Computed values

r2SCAN+rVV10 gives AlPSiSr2 (P21/m) a mean Bader charge (Sr) of 1.41 e, a mean Bader charge (Al) of 1.58 e, a mean Bader charge (Si) of -2.30 e and a mean Bader charge (P) of -2.10 e.
r2SCAN predicts that ordered SrIn0.25Ga0.75 (Pmm2) has a mean Bader charge (Sr) of 1.30 e, a mean Bader charge (In) of -1.33 e and a mean Bader charge (Ga) of -1.29 e.
r2SCAN gives Ca3Cu2Si4 (C2/m) a mean Bader charge (Ca) of 1.41 e, a mean Bader charge (Cu) of -0.66 e and a mean Bader charge (Si) of -0.73 e.
r2SCAN gives AlCaLaMg (F-43m) a mean Bader charge (Ca) of 1.27 e, a mean Bader charge (La) of 0.88 e, a mean Bader charge (Mg) of -0.22 e and a mean Bader charge (Al) of -1.93 e.
r2SCAN+rVV10 gives Cl6LiRb2Y (P21/c) a mean Bader charge (Rb) of 0.88 e, a mean Bader charge (Li) of 0.92 e, a mean Bader charge (Y) of 2.17 e and a mean Bader charge (Cl) of -0.81 e.
r2SCAN gives La3N6NpSr2 (C2/m) a mean Bader charge (Sr) of 1.45 e, a mean Bader charge (La) of 1.76 e, a mean Bader charge (Np) of 2.17 e and a mean Bader charge (N) of -1.73 e.
r2SCAN predicts that Fe4Pt5V (P4/mmm) has a mean Bader charge (V) of 1.17 e, a mean Bader charge (Fe) of 0.75 e and a mean Bader charge (Pt) of -0.84 e.
r2SCAN gives CaMgRh4 (F-43m) a mean Bader charge (Ca) of 1.34 e, a mean Bader charge (Mg) of 1.60 e and a mean Bader charge (Rh) of -0.74 e.